formula, symmetry, system, theory, remark, result
monoclinic zinc manganese tantalum oxide Zn2MnTa2O8(110), #15, "terminated by Zn (out of ZnO) over O, O (out of ZnO) and Mn, from the bulk band edges", hybrid DFT (HSE06), -, ionization energy 6.2 eV
tetragonal palladium sulfide Pd4S, #114, dilute Al impurity, DFT (r2SCAN), it replaces S; with a chemical potential of -1.09 eV for the replaced atom, enthalpy of solution from the pure element -1.73 eV
monoclinic OsTlOBr4, #12, -, r²SCAN+rVV10, -, exfoliation energy (E_exf) 19.4 meV/Å²; exfoliation energy per atom 78 meV/atom; single-layer electronic density of states at the Fermi energy 0.36 per eV per atom; monolayer WF 6.16 eV; layer thickness z_max − z_min from atomic coordinates 3.51 Å
MgSiP2, Pna21, interstitial H, r²SCAN with HSE06 band edges, -, (1+/1−) level relative to the valence band maximum 1.59 eV; (1+/1−) level's depth below the conduction band minimum 0.95 eV
α-quartz SiO2, #154, Ga_{Si} defect, DD-RSH-CAM, further charges may be stable, emission FWHM at room temperature for electron capture in charge state 0 0.98 eV
SnB2O3F2, P31m, Sb on Sn's site, r²SCAN+rVV10 with HSE06 band edges, further charges may be stable, number of unpaired electrons per defect of charge +1 0.00; number of unpaired electrons per defect of charge 0 1; number of unpaired electrons per defect of charge -3 0.00
FePd0.75Pt0.25, #123, statistically disordered mixed crystal, DFT (r2SCAN), -, average nearest-neighbor distance d(Fe–Pt) 2.67 Å; average nearest-neighbor distance d(Fe–Pd) 2.68 Å; average NN distance d(Pt–Pt) 2.74 Å; average nearest-neighbor distance d(Pt–Pd) 2.72 Å; average NN distance d(Pd–Pd) 2.71 Å
tetragonal U3Si(101), -, terminated by U over USi, DFT (r2SCAN), -, γ_surf 1.6 J/m2
Zn2OS, I-42d, S on Zn's site, hybrid DFT (HSE06), further charges may be stable, (2+/0) level relative to the valence band maximum 1.10 eV; (2+/0) level's depth below the conduction band minimum 1.46 eV
hexagonal barium iron nitride Ba3FeN3(10-11), #176, terminated by Ba over Ba and N, DFT (r2SCAN), -, empty surface state depth below E_C 0.17 eV; directionally averaged tensile surface stress 0.1 N/m
rhombohedral PaOIBr, #160, -, r²SCAN+rVV10, -, calculated band gap of the insulating spin channel 1.89 eV
NbP0.25V0.75O5, #62, statistically disordered mixed crystal, DFT (r2SCAN), -, average nearest-neighbor distance d(V–O) 1.70 Å; average nearest-neighbor distance d(P–O) 1.53 Å
cubic magnesium mercury telluride MgHg3Te4, #215, V_{Te} defect, DD-RSH-CAM, further charges may be stable, (2+/0) level relative to the valence band maximum 0.68 eV; (2+/0) level's depth below the conduction band minimum 0.33 eV
orthorhombic SrKPO4(101), #62, "terminated by 2 O over K, from the bulk band edges", hybrid DFT (HSE06), -, ionization energy 6.6 eV
SiC, P63mc, interstitial H, r²SCAN with HSE06 band edges, -, (1+/1−) level relative to the valence band maximum 1.86 eV; (1+/1−) level's depth below the conduction band minimum 1.01 eV
β-MoGe2(101), -, terminated by Ge over Mo, DFT (r2SCAN), -, directionally averaged tensile surface stress 1.7 N/m
2H-MoS2, #194, H_{i}-V_{S} pair, hybrid DFT (HSE06), -, spin magnetic moment in the +1 charge state 0 Bohr magnetons; spin magnetic moment in the 0 charge state 1 Bohr magnetons; spin magnetic moment in the -1 charge state 2 Bohr magnetons
triclinic LaH6P3O6(001), #2, "terminated by H2P over O, from the bulk band edges", hybrid DFT (HSE06), -, ionization energy 7.6 eV
YVO4, Cmcm, interstitial Y, r²SCAN with HSE06 band edges, further charges may be stable, number of unpaired electrons per defect of charge +3 0.00; number of unpaired electrons per defect of charge +2 1; number of unpaired electrons per defect of charge +1 2
c-BN, -, H_{i}-H_{i} pair, hybrid DFT (HSE06), -, metastable (2+/1+) level relative to the valence band maximum 2.95 eV; metastable (2+/1+) level's depth below the conduction band minimum 2.84 eV; metastable (1+/0) level relative to the valence band maximum 0.93 eV; metastable (1+/0) level's depth below the conduction band minimum 4.87 eV
orthorhombic tantalum niobium carbide Ta3NbC4(010), #65, "terminated by Ta2C2 over TaNbC2 and, on the other side, terminated by TaNbC2 over Ta2C2", DFT (r2SCAN), -, mean surface energy γ 1.61 J/m2; average tensile surface stress (τ_11 + τ_22)/2 3.8 N/m
hexagonal HfMn2 intermetallic, #194, "(10-11) surface plane, terminated by HfMn over Mn and, on the other side, terminated by Hf over 2 Mn", DFT (r2SCAN), -, mean surface energy γ 2.29 J/m2; average tensile surface stress (τ_11 + τ_22)/2 0.4 N/m
CdZn4S5, P3m1, "Zn vacancy, site 1b at 1/3 2/3 0.1, in the growth that favours it most", r²SCAN with HSE06 band edges, further charges may be stable, formation energy E_f of the defect with charge +2 for a Fermi level at the top of the valence band 2.01 eV; formation energy E_f of the defect with charge +1 for a Fermi level at the top of the valence band 2.75 eV; formation energy E_f of the defect with charge 0 for a Fermi level at the top of the valence band 2.55 eV; formation energy E_f of the defect with charge -1 for a Fermi level at the top of the valence band 2.65 eV; formation energy E_f of the defect with charge -2 for a Fermi level at the top of the valence band 3.62 eV
tetragonal vanadium molybdenum antimonide V4MoSb4(110), #87, terminated by Sb over V, DFT (r2SCAN), -, atom-projected moment m of the V atoms closest to the surface 1.45 Bohr magnetons; atom-projected moment m of the Mo atoms closest to the surface 0.62 Bohr magnetons